Simulation summary

As measured, SiO2 (amorphous, fused silica) has a mean surface energy of 0.3 J/m² (approximate, solid-vapour). A (001)-oriented surface of stishovite (SiO2) (#136) (slab thickness = 9.4 Å) was studied in SevenNet-l3i5+D3(BJ) (machine-learned potential), where its specific surface energy equals 3.0 J m⁻².
MnP(001) surface (#62) (slab thickness = 11.6 Å) was studied in r2SCAN (remark: doubtful: it includes the strain energy of another functional's geometry), where its specific surface energy equals 1.8 J m⁻².
Within vdW-DF-cx, the (001) surface of Ag2Cd (Immm) (9.0 Å film) (remark: doubtful: it includes the strain energy of another functional's geometry) is found to have a specific surface energy of 1.2 J m⁻².
Within PBE, AlTaO4(010) surface (#15) (slab thickness = 15.0 Å) (remark: doubtful: it includes the strain energy of another functional's geometry) is found to have a specific surface energy of 1.5 J m⁻².
Within PBEsol, KInTe2(101) surface (#140) (slab thickness = 11.1 Å) is found to have a specific surface energy of 0.4 J m⁻².
MgZnO2(11-20) surface (#156) (slab thickness = 8.2 Å) was studied in CHGNet 0.3.0 (machine-learned potential), where its specific surface energy equals 1.0 J m⁻².
The (111) surface of Cu3Ni (Pm-3m) (4.1 Å film) was studied in r2SCAN (remark: doubtful: it includes the strain energy of another functional's geometry), where its specific surface energy equals 1.7 J m⁻².
orthorhombic RuB2(100) surface (slab thickness = 7.1 Å) was studied in r2SCAN+rVV10 (remark: doubtful: it includes the strain energy of another functional's geometry), where its specific surface energy equals 3.0 J m⁻².
HfTiN(100) surface (#65) (slab thickness = 13.9 Å) was studied in PET-MAD-S 1.6 (machine-learned potential), where its specific surface energy equals 2.2 J m⁻².
Within SevenNet-0 (machine-learned potential), CoNiGeSi3(11-20) surface (#160) (slab thickness = 7.6 Å) is found to have a specific surface energy of 1.0 J m⁻².
MgNiO2(11-20) surface (#166) (slab thickness = 6.0 Å) was studied in PET-OMat-S (machine-learned potential), where its specific surface energy equals 2.0 J m⁻².
Within SevenNet-0 (machine-learned potential), B1 ZrN(110) surface (slab thickness = 9.6 Å) is found to have a specific surface energy of 2.1 J m⁻².
Cu3Sn(0001) surface (#194) (slab thickness = 4.3 Å) was studied in PBE, where its specific surface energy equals 0.9 J m⁻².
Within PET-OMat-S (machine-learned potential), AgGaNBr(11-20) surface (#160) (slab thickness = 10.0 Å) is found to have a specific surface energy of 0.1 J m⁻².
The (100) surface of Ti5C2N3 (C2/m) (13.4 Å film) was studied in PET-MAD-S 1.6 (machine-learned potential), where its specific surface energy equals 2.1 J m⁻².
Within PET-OMat-S (machine-learned potential), La2Ni2In(100) surface (#127) (slab thickness = 3.8 Å) is found to have a specific surface energy of 0.9 J m⁻².